DFT results

Q: What does SevenNet-0 (machine-learned potential) give for the neutral point defect Va_Ti in orthorhombic perovskite BaTiO3 (30-atom supercell, elemental reference states)?
A: The energy of formation is 13.38 eV.

Q: What does DFT-PBE give for the neutral point defect Va_Sc (site 2 of 3) in scandium indium nitride Sc5In2N7 (No. 12) (42-atom supercell, elemental reference states)?
A: The energy of formation is 8.80 eV.

Task: estimate the DFT-PBE result for the neutral point defect Va_W in titanium tungsten tantalum carbide TiWTaC3 (No. 44) (30-atom supercell, elemental reference states) (remark: doubtful: it includes the strain energy of another functional's geometry).
Answer: energy of formation 2.92 eV

Task: estimate the DFT-PBE result for the neutral point defect Va_Au in MgAu2SiO4 (No. 164) (32-atom supercell, elemental reference states).
Answer: energy of formation 0.59 eV

Task: estimate the DFT-PBEsol result for the neutral point defect Va_Cu (site 1 of 3) in intermetallic AuCu2Sn3 (No. 2) (24-atom supercell, elemental reference states).
Answer: energy of formation 0.22 eV

Task: estimate the DFT-PBE result for the neutral point defect Va_O (site 4 of 4) in magnesium zinc oxide Mg4Zn3O7 (No. 12) (56-atom supercell, elemental reference states).
Answer: energy of formation 4.89 eV

Task: estimate the r2SCAN+D3(BJ)-ATM result for a neutral N-on-Al antisite (site 3 of 3) in InGa2Al3N6 (Pm) (24-atom cell, from the pure elements).
Answer: energy of formation 9.17 eV

Q: What does DFT-r2SCAN give for the neutral point defect Va_C (next to 6 Mo) in tungsten molybdenum carbide WMo2C3 (No. 187) (24-atom supercell, elemental reference states)?
A: The energy of formation is 2.63 eV.

Task: estimate the MACE-MPA-0 (machine-learned potential) result for a neutral Al-on-P antisite in GaAl3PAs3 (R3m) (32-atom cell, from the pure elements).
Answer: energy of formation 1.92 eV

Q: What does DFT-r2SCAN give for the neutral point defect Va_O (site 1 of 4) in magnesium zinc oxide MgZn2O3 (No. 146) (24-atom supercell, elemental reference states)?
A: The energy of formation is 4.77 eV.

Q: What does revTPSS give for the neutral point defect Rb_i in RbAuIBr2 (No. 2) (30-atom supercell, elemental reference states) (remark: doubtful: it includes the strain energy of another functional's geometry)?
A: The energy of formation is -2.01 eV.

Q: What does MACE-MPA-0 (machine-learned potential) give for the neutral point defect Va_Mg (site 2 of 4) in ordered MgS0.25Se0.75 (No. 160) (32-atom supercell, elemental reference states)?
A: The energy of formation is 4.20 eV.

Q: What does AM05 give for the neutral point defect Va_Si in EuGe2-type CaSi2 (No. 164) (Ca-rich limit, 27-atom supercell) (remark: doubtful: it includes the strain energy of another functional's geometry)?
A: The energy of formation is 0.45 eV.

Q: What does MACE-MPA-0 (machine-learned potential) give for a neutral Br vacancy in tetragonal BiOBr (P4/nmm) (24-atom cell, from the pure elements) (remark: doubtful: it includes the strain energy of another functional's geometry)?
A: The energy of formation is 2.09 eV.

Task: estimate the PET-OMat-S (machine-learned potential) result for the neutral point defect C_Si in α-Ti3C2Si (48-atom supercell, elemental reference states).
Answer: energy of formation 2.67 eV

Task: estimate the PET-MAD-S 1.6 (machine-learned potential) result for the neutral point defect Al_P in GaAl2PAs2 (No. 156) (24-atom supercell, elemental reference states).
Answer: energy of formation 4.51 eV